Computed values

TS of H3O⁺-assisted aqueous acid hydrolysis of the Al–As bond in the Al(OH)2(H2O)–AsH2 cluster model of AlAs, 3 further explicit waters, etchant at 1 mol/L, hydrolysis; at this point: Al-As breaks and H transfer; ωB97M-V/SMD//B3LYP-D4; Wiberg bond index of the Al–As bond to the leaving group: 0.25; central Al atomic charge (IAO): 1.48 e; leaving As atom charge (IAO): -0.55 e